DFT results

## NaTi5Te10 (P-1)
r²SCAN+rVV10 results
E<sub>form</sub>: -0.85 eV per atom

## Tb4Co2C3 (P2/m)
DFT (r2SCAN) results
remark: 4f moments left out
magnetic moment: 0.02 μB per atom

## V<sub>2</sub>NiTe<sub>2</sub>O<sub>10</sub> (P-1, No. 2)
r²SCAN+U results
bulk modulus: 68 GPa

## InZnGeAs<sub>3</sub> (Cm, No. 8)
RPBE results
remark: +1.42 eV on another face
N adsorption energy (RPBE): 1.70 eV

## KRbCO<sub>3</sub>(10-1) surface (C2/c, No. 15)
DFT (r2SCAN) results
specific surface energy: 0.36 J m-2

## VZn<sub>2</sub>N<sub>3</sub>(100) surface (Cmc2<sub>1</sub>, No. 36)
r²SCAN+rVV10 results
specific surface energy: 1.37 J m-2

## V<sub>2</sub>TiC<sub>2</sub>(010) surface (Immm, No. 71)
DFT-PBEsol results
specific surface energy: 2.48 J m-2

## Zn16Si16Sb31As (C2), (100) surface
DFT (r2SCAN) results
remark: may be polar
specific surface energy: 0.73 J m-2

## PdSrGe<sub>3</sub>(110) surface (I4mm, No. 107)
DFT (r2SCAN) results
specific surface energy: 0.82 J m-2

## monoclinic LaNiTeO6 (C2)
DFT (r2SCAN) results
crystallographic density D<sub>x</sub>: 5.92 g/cm3
E<sub>compound</sub> − E<sub>competing</sub> phases: -38 meV/atom
energy of cohesion: 5.03 eV per atom

## Sr2Pt2Cu (Immm), neutral Sr vacancy
DFT (r2SCAN) results
M<sub>tot</sub>(with vacancy) − M<sub>tot</sub>(pristine): 0.00 μ_B

## SnTh<sub>2</sub>N<sub>2</sub> (I4/mmm, No. 139)
DFT (r2SCAN) results
shear modulus: 35 GPa
Young's modulus E: 88 GPa

## Ba3SiO5 (I4/mcm)
DD-r²SCANH with spin-orbit coupling results
E<sub>g</sub>^dir − E<sub>g</sub> (DD-r2SCANH): 0.03 eV

## Ni<sub>4</sub>PrB(10-11) surface (P6/mmm, No. 191), ISPIN = 1
RPBE results
specific surface energy: 1.51 J m-2

## Cu<sub>3</sub>Zr<sub>4</sub> (I4/mmm, No. 139)
DFT (r2SCAN) results
remark: the magnetic order is undecided
highest magnetic moment on any atom: 0.40 μ_B
saturation magnetisation μ_0M_s: 0.00 T
magnitude of the spin polarization at the Fermi level: 0.00 %
min(E<sub>non</sub>-FM) − E<sub>FM</sub>: -3 meV per magnetic atom

## CdIr<sub>3</sub>La<sub>6</sub> (P2<sub>1</sub>/m, No. 11)
r²SCAN+rVV10 results
V/N: 30.4 A^3/atom